Computed values

Within r2SCAN+rVV10, HfTi2B6 (#12) is found to have a shear modulus of 260 GPa and a modulus of elasticity in tension of 585 GPa.
tetragonal SrBi2Ta2O9 was studied in DFT-HSE06, where its theoretical energy gap equals 3.50 eV. When SrBi2Ta2O9 (Cmc21) is measured, the band gap is 3.94 eV (photoconductivity).